DFT results

Formula  Symmetry  Method  Remark  Mixing enthalpy with respect to P42/mnm MgC2 and P42/mnm CaC2 [meV per atom]
Ca3MgC8  Immm, no. 71  HSE06 hybrid DFT  doubtful: it includes the strain energy of another functional's geometry  34.13